Compound, Space group, System, Functional, Remark, Result, experiment
tetragonal B4P2AsSb, No. 115, "neutral phosphorus interstitial (P_i), supercell of 32 atoms", DFT-HSE06, -, computed width of the largest electronic gap close to E_F 0.559 eV; computed highest occupied to lowest unoccupied eigenvalue gap 0.559 eV; total magnetic moment per cell 1 μB; maximum local spin moment 0.135 μB, -
AlSb, -, "bromine atom occupying an antimony lattice site (Br_Sb), 1 out of 16", B3LYP, -, computed width of the largest electronic gap close to E_F 1.206 eV; computed highest occupied to lowest unoccupied eigenvalue gap 0.795 eV; total magnetic moment per cell 0.000 μB; maximum local spin moment 0.000 μB, "undoped AlSb (sphalerite, F-43m): band gap 1.58 eV (300 K, indirect)"
triclinic Bi2S3, No. 2, -, DD-RSH-CAM, -, computed width of the largest electronic gap close to E_F 1.121 eV; computed highest occupied to lowest unoccupied eigenvalue gap 1.121 eV, Bi2S3 (Pnma): band gap 1.3 eV (298 K)
monoclinic CuLaO3, No. 14, -, r²SCANh, -, computed width of the largest electronic gap close to E_F 2.188 eV; computed highest occupied to lowest unoccupied eigenvalue gap 2.188 eV, -
orthorhombic Zn4Hg3CdTe8, No. 25, "aluminum atom occupying a mercury lattice site (Al_Hg) (site 2 of 2), 1 out of 6", DFT-PBEsol, -, computed width of the largest electronic gap close to E_F 0.284 eV; computed highest occupied to lowest unoccupied eigenvalue gap 0.000 eV, -
tetragonal CuPN2, No. 122, "tellurium atom occupying a copper lattice site (Te_Cu), 1 out of 8", PBE0, -, computed width of the largest electronic gap close to E_F 1.685 eV; computed highest occupied to lowest unoccupied eigenvalue gap 1.685 eV; total magnetic moment per cell 1 μB; maximum local spin moment 0.199 μB, -
orthorhombic InLaOSe2, No. 39, -, DFT-PBEsol, -, computed width of the largest electronic gap close to E_F 0.841 eV; computed highest occupied to lowest unoccupied eigenvalue gap 0.841 eV, -
orthorhombic VCdO3, No. 62, -, r²SCAN0, -, computed width of the largest electronic gap close to E_F 4.077 eV; computed highest occupied to lowest unoccupied eigenvalue gap 4.077 eV; maximum local spin moment 0.804 μB, -
Al10Ge2O19, Cmc21, "F substituting for O (site 15 of 15), 1 in 38", DFT-PBEsol, -, computed width of the largest electronic gap close to E_F 1.702 eV; computed highest occupied to lowest unoccupied eigenvalue gap 0.124 eV, -
monoclinic AlGaN2, No. 8, "neutral nitrogen-site vacancy (V_N) (site 2 of 6), supercell of 36 atoms", DFT-PBEsol, "doubtful: the moment doesn't fit the electron count, so bands are partly filled on this k-mesh", computed width of the largest electronic gap close to E_F 2.435 eV; computed highest occupied to lowest unoccupied eigenvalue gap 0.000 eV, -
rock-salt PbSe, Fm-3m, "Hf substituting for Pb, 3.7% Hf", DD-r²SCANH, -, computed width of the largest electronic gap close to E_F 1.009 eV; total magnetic moment per cell 0.000 μB; maximum local spin moment 0.000 μB, "undoped PbSe (halite, Fm-3m): band gap 0.27 eV"
Zn2SeTe, Pmm2, -, DFT-HSE06, -, computed width of the largest electronic gap close to E_F 1.741 eV; computed highest occupied to lowest unoccupied eigenvalue gap 1.741 eV, "ZnSe0.5Te0.5 (alloy, F-43m): band gap 2.3 eV"